Q: What does GLLB-SC give for Al₃B₅N₈ (Cm, monoclinic) (uniaxial strain ε = +2% along [100])?
A: The conduction-band effective mass is 0.43 m_0.

Q: What does SevenNet-0 (machine-learned potential) give for Ba2FeNbO6 (Amm2) (-0.8% biaxial strain in the (001) plane)?
A: The energy relative to the unstrained structure is 1.403 meV atom⁻¹ and the mean in-plane normal stress in the tension-positive convention is -1.990 GPa.

Task: estimate the DFT (PBEsol) result for Ga₂Rh₅As (Pbam, orthorhombic) ((100) biaxial strain, ε = +0.5%).
Answer: lattice parameter a 5.352 angstrom, cell length b 10.18 angstrom, cell parameter along the c axis 4.044 angstrom, ρ 10.98 g/cm³, mean nearest-neighbour (NN) spacing 2.461 angstrom and shortest Ga nearest-neighbour distance 2.475 angstrom

Task: estimate the PET-OMat-S (machine-learned potential) result for Co4B3 (C2/c) (+3% uniaxial strain along [010]).
Answer: atomic volume 8.4 Å³ per atom

Task: estimate the RPBE result for W4Se5Te3 (P3m1) (-1.5% uniaxial strain along [1-100]) (remark: doubtful).
Answer: conduction-band effective mass 0.46 m_0

Q: What does AM05 give for ScFeLa₂O₆ (P4/mmm, tetragonal) (under 10 GPa)?
A: The D(E) averaged from about 0.2 eV below to about 0.2 eV above E_F is 0.353 states/eV per atom and the DOS spin polarization near E_F is -76.66 %.

Task: estimate the DFT (PBE) result for InScO₃ (R32, rhombohedral) (remark: without LO-TO splitting).
Answer: maximum zone-center phonon frequency (no LO-TO splitting) 592 cm-1

Q: What does DFT (PBE) give for ZrSn₂GeO₈ (Pmm2, orthorhombic)?
A: The formation energy per atom is -1.87 eV atom⁻¹.

Task: estimate the DFT (PBE) result for ZnO (F-43m).
Answer: E − E_WZ 7.01 meV atom⁻¹

Q: What does r2SCAN meta-GGA give for Pb3Si5 (Pmm2) (+1% uniaxial strain along [100], other dimensions held)?
A: The mean nearest-neighbour (NN) spacing is 2.513 angstrom, the shortest Si nearest-neighbour distance is 2.412 angstrom and the largest Si–ligand distance in the first coordination shell is 2.671 angstrom.

Q: What does DFT (PBE) give for Ru₂BiNaO₆ (R3, rhombohedral)?
A: The ρ is 7.325 g/cm³, the mean nearest-neighbour (NN) spacing is 2.068 angstrom, the lattice parameter a is 5.561 angstrom, the cell parameter along the c axis is 13.46 angstrom and the minimum distance from Ru to any other atom is 1.987 angstrom.

Q: What does DFT (PBE) give for beta-Si₃N₄ (P6₃/m, hexagonal) (initial space group P63/m)?
A: The second-order elastic constant C33 is 521.4 GPa and the second-order elastic constant C44 is 100.1 GPa.
Measurements on it find a C33 of 574 GPa (β, single crystal) and a C44 of 117 GPa (β, ceramic, single-crystal constants from X-ray elastic constants via Kröner model, gas-pressure sintered, X-ray diffraction sin²ψ).

Q: What does DFT (PBEsol) give for Zn₂Cd₃BeS₆ (P3m1, trigonal)?
A: The static dielectric constant κ is 9.6.

Q: What does vdW-DF2 give for Hf3Ti4N7 (Immm)?
A: The D(E) averaged from about 0.4 eV below to about 0.4 eV above E_F is 0.403 states/eV per atom.

Q: What does GFN1-xTB (tight binding) give for PbGe₅C₂ (P3m1, trigonal)?
A: The D(E) averaged from about 0.2 eV below to about 0.2 eV above E_F is 0.181 states/eV per atom.

Q: What does DFT (PBE) give for CuFeRe₂ (Pmm2, orthorhombic)?
A: The atomic volume is 13.4 Å³ per atom.